First-principles data

one adsorbed Os atom on an Ru(0001) substrate by RPBE (remark: the same calculation in r2SCAN+rVV10 missed its lab check on metal adatoms) => atomic adsorption energy with respect to the isolated atom (negative means binding) -5.784 eV
zirconium disilicide (ZrSi2) (Cmcm), vacancy-mediated cobalt diffusion, on Zr's site, paired with a Zr vacancy, axes c < a < b, rich limits from the pure elements or spontaneous vacancy formation, competing phases ignored by PBEsol on r2SCAN geometries (remark: the same calculation in r2SCAN missed its lab check; diffusion in real samples may be far faster) => Q with thermal equilibrium vacancies (Zr-rich limit) 6.64 eV, Q with thermal equilibrium vacancies (Si-rich limit) 4.36 eV
beta-gallium(III) oxide, S(O)–v(O) complex, on O bonded to 3 Ga at 1.91 Å on average and O bonded to 3 Ga at 1.91 Å on average, magnetization 0 μB per cell at charge +2 and 1 μB per cell at charge +1, not the lowest-energy form at charge +2 by HISS + one-dimensional multiphonon theory with HSE06 coupling (remark: one charge is never the lowest (negative U); one vibration describes it poorly; from an extrapolated curve; near or past the s-wave limit, so it only shows fast capture; such values missed their lab check badly, and real capture can be far faster) => direct MPE electron capture cross section at 300 K (initial charge +2) 3.8e-12 cm²
Cl diffusion along the coincidence interface of Cu(111) with two sheets of 2H-MoS2, coincidence-site match of 19:12 surface cells, θ = 6.6°, MoS2 strain -0.2%, -0.2% by r2SCAN+rVV10 (remark: the same calculation in r2SCAN missed its lab check; an idealized interface) => migration energy of the Cl–vacancy pair on Cu sites along [-101] 1.14 eV, migration energy of the Cl–vacancy pair on Cu sites along [1-21] 1.14 eV
monoclinic ZrO2 (P21/c), Sr on Zr's site next to a vacancy of O, charge -1, spin 1/2, on the O site with 3 Zr at a mean 2.09 Å, about C1 symmetry, nucleus: O with 4 Zr at 2.10 to 2.28 Å, 5.54 Å from the atom with the most spin by HSE06 hybrid DFT => oxygen-17 hyperfine interaction tensor eigenvalue closest to zero -6.40 MHz, principal component of A(¹⁷O) with the second-largest magnitude -6.50 MHz, oxygen-17 hyperfine interaction tensor eigenvalue farthest from zero -10.9 MHz, core-polarisation term of the isotropic ¹⁷O HFCC 0.90 MHz
CH2OH on the (111) surface of iridium precovered with 7.8 CO species per nm², 1.03 nm² surface supercell by rev-vdW-DF2 (remark: the layer rearranges into a higher form than its reference, and a lower one may exist) => smallest bond length between C of the adsorbate and Ir of the surface 2.10 Å, smallest bond length between O of the adsorbate and Ir of the surface 2.25 Å, maximum C–H bond distance in the adsorbate 1.10 Å, d_C–O of the adsorbed species 1.48 Å, d_O–H of the adsorbed species 0.98 Å
adsorbate-free Rh(111) surface, ordered monolayer of the carboxylic acid C8H8O2 (R-COOH → RCOO* + ½ H2, R = benzyl), grafting density 4.02 molecules/nm², 2 per simulation cell by rev-vdW-DF2 (remark: this kind of calculation missed its lab check; such tilts were far too large) => tail tilt ⟨θ⟩ from the surface normal 66.5 °
vanadium mononitride (VN) (P-6m2), vacancy-mediated indium diffusion, begun from In on an N site and an N vacancy, lowest pair configuration with In relocated to an V site by optB86b-vdW on r2SCAN geometries (remark: the same calculation in r2SCAN missed its lab check; a structure wasn't relaxed in its final electronic state; an upper bound) => Ea for diffusion at constant cv 2.38 eV